Calculated properties

BaV(AsO4)2 in C2/m, monoclinic / r2SCAN+U shifted to the HSE06 gap / optical absorption edge at 1 μm⁻¹ (direct transitions only): 3.26 eV / computed energy difference ΔE (absorption onset minus band gap): 0.21 eV / optical absorption edge at 10 μm⁻¹ (direct transitions only): 4.43 eV / linear absorption coefficient (direct transitions, 589 nm): 0.00 per μm / η_max of an ideal 0.5 μm thick solar cell (direct transitions only): 1.1 %
K2LiRh3F12 in R-3m, rhombohedral / r2SCAN / formation energy: -2.25 eV atom⁻¹
AgScF5 in Immm, orthorhombic / r2SCAN / rate of change of the band gap with pressure: -3.7 meV/GPa / computed ∂Eg/∂(ln V): 0.29 eV / computed V(∂Eg^dir/∂V): 0.31 eV / logarithmic volume derivative of the magnetic moment: 0.05 / B: 78.1 GPa
TlPuH2Br8 in P-1, triclinic / r2SCAN+rVV10 / formation energy: -0.86 eV atom⁻¹